Calculated properties

According to DFT (PBEsol), Al2NbO8Ta (Pnc2) (at 12 GPa) has an effective mass of electrons of 0.93 m₀.
At the HSE06 hybrid DFT level, AsCl3Zn3 (Pm) shows an effective mass of electrons of 0.26 m₀.